{"formula": "PbZnSe2", "sg": "P-6m2", "xc": "r2SCAN+rVV10", "hole mass (harmonic mean over directions) [m_e]": 1.058}
{"formula": "Ga4InN6Y", "sg": "P3m1", "case": "-1.5% isotropic strain within the (0001) plane", "xc": "PBEsol", "hole mass (harmonic mean over directions) [m_e]": 0.600, "energy relative to the unstrained cell [meV/atom]": 5.734, "mean in-plane stress, positive in tension [GPa]": -4.735}
{"formula": "O9Pb3SnTi2", "sg": "Cm", "xc": "PBE", "hole mass (harmonic mean over directions) [m_e]": 0.578}
{"formula": "HgTe8Zn7", "sg": "Pm", "xc": "r2SCAN", "hole mass (harmonic mean over directions) [m_e]": 0.237}
{"formula": "GaInSe2", "sg": "P3m1", "xc": "r2SCAN+D3(BJ)", "hole mass (harmonic mean over directions) [m_e]": 0.301}
{"formula": "Al2GaN4Y", "sg": "C2/m", "case": "ε_[100] = +1%, uniaxial", "xc": "LAK", "remark": "doubtful: the cells may differ in a second way, such as a distortion that only some of them made, so their differences needn't come from the stated change", "hole mass (harmonic mean over directions) [m_e]": 0.494, "energy relative to the unstrained cell [meV/atom]": 7.326, "uniaxial stress, positive in tension [GPa]": 2.381}
{"formula": "AlInO3", "sg": "R-3c", "xc": "PW91", "hole mass (harmonic mean over directions) [m_e]": 6.132}
{"formula": "Al5BIn2N8", "sg": "P3m1", "xc": "optB88-vdW", "hole mass (harmonic mean over directions) [m_e]": 0.740}
{"formula": "O4SnZn2", "sg": "Pbam", "case": "+1% (001) biaxial strain, out-of-plane dimension fixed", "xc": "LAK", "remark": "doubtful", "hole mass (harmonic mean over directions) [m_e]": 2.391}
{"formula": "CaMgO8Pt3", "sg": "R3m", "xc": "PBE", "remark": "doubtful", "hole mass (harmonic mean over directions) [m_e]": 5.287}
{"formula": "Cs4HFBr2", "sg": "Cmmm", "xc": "WC", "remark": "doubtful", "hole mass (harmonic mean over directions) [m_e]": 5.234}
{"formula": "Mg2CdZnO4", "sg": "P4mm", "xc": "PBE", "hole mass (harmonic mean over directions) [m_e]": 0.746}